First-principles data

r2SCAN molecular dynamics predicts that the recoil ejection of C from the surface of bare 4H-SiC(11-20) (kick along the outward normal to the C atom, which has 3 C-Si bonds to the surface and is outermost, 1.07 nm² cell at 0 K, one trajectory after a recoil of 10.97 eV) has a maximum attractive force on the departing C atom of 5.55 eV/Å, a C rise at F_max of 1.25 Å, a polar ejection angle θ as the C clears the surface of 51 °, an E_∥ of C as it clears the surface of 0.57 eV, a lattice kinetic energy as the departing C atom clears the slab of 1.10 eV and a largest slab-atom displacement at the moment the ejected C comes clear of 0.45 Å.

r2SCAN molecular dynamics predicts that the recoil ejection of C from the surface of bare TaC(100) (kick along the outward normal to the C atom, which has 5 C-Ta bonds to the surface and is outermost, 0.79 nm² cell at 0 K, one trajectory after a recoil of 9.255 eV) has a maximum attractive force on the departing C atom of 4.25 eV/Å, a C rise at F_max of 1.43 Å, a polar ejection angle θ as the C clears the surface of 0 °, an E_∥ of C as it clears the surface of 0.00 eV, a lattice kinetic energy as the departing C atom clears the slab of 0.63 eV and a largest slab-atom displacement at the moment the ejected C comes clear of 0.12 Å.